Computed values

## triclinic ordered Ba₀.₅Sr₀.₅Al₂O₄ (space group P1)
LDA results
remark: doubtful: the cell and its end members may not have kept one structure
enthalpy of mixing ΔH_mix from the C2 end members SrAl₂O₄ and BaAl₂O₄: 7.760 meV per atom